Simulation summary

GaAlO3 (space group Cm), +2.4% shear strain between [001] and [010] | GGA-PBE | mean distance to the closest neighbouring atom 1.841 Å | d_min(Al–first shell) 1.790 Å | maximum distance from Al to its first-shell neighbors 2.103 Å
NiO (space group R-3m), +2.4% strain along the [0001] axis, no transverse cell relaxation | GGA-PBEsol | magnetic moment per atom 0.0 μB/atom
HfWO₅ (space group Pmn2₁), -1% biaxial strain parallel to (010) | GGA-PBEsol | lattice parameter a 3.796 Å | lattice parameter b 3.923 Å | lattice parameter c 13.08 Å | density ρ 7.541 g/cc | mean distance to the closest neighbouring atom 1.886 Å | d_min(Hf–first shell) 1.970 Å
RuCoNiAl₆ (space group P3m1), lattice parameters set to RuCoNiSi₆ values | GGA-PBE | calculated band gap E_g 0.0 eV
PbSnSSe (space group C2) | PET-OMAD-S (machine-learned potential) | ω_max(Γ) of the simulation cell 194.2 cm⁻¹ | energy relative to the P2/m ordering -5.187 meV atom⁻¹
C (space group Fd-3m) | PBE+D3(BJ) | compression modulus 443 GPa [observed: bulk modulus 443 GPa (diamond, polycrystal, CVD diamond)]
CuTe₂I, atomically thin sheet | PET-MAD-S 1.6 (machine-learned potential) | lowest zone-centre optic mode frequency (negative when imaginary) 40.95 cm⁻¹
Li2GaAlGe2 (space group Ima2) | PBE+D3 | calculated band gap E_g 0.0 eV
ordered Sn₀.₅Si₀.₅Se₂ (space group Fmm2) | MACE-MPA-0 (machine-learned potential) | E_f -0.3 eV/atom
Na₂VF₆ (space group P-3m1) | GGA-PBE | magnetic moment per atom 0.1 μB/atom
brownmillerite Sr₂In₂O₅ (space group Ima2), -0.8% strain applied along the [100] axis | HSE06@PBE | calculated direct band gap 2.317 eV
NaBaCePO₆ (space group F-43m) | GGA-PBEsol (remark: doubtful) | hole effective mass (harmonic mean over directions) 1.476 m0
SbFeO₂F₂ (space group C2/c), at 4 GPa | LDA | largest on-site spin moment 3.839 Bohr magnetons
Sn₂ZrNbO₆ (space group R3m) | r²SCAN | average DOS within approximately ±0.2 eV of the Fermi level 0.535 states/eV per atom
RhCo (space group P-6m2), -2% biaxial strain parallel to (0001) | LDA (remark: doubtful) | average volume per atom 12 Å³ per atom
TiSiC₂ (space group Cm) | SevenNet-0 (machine-learned potential) | compression modulus 192 GPa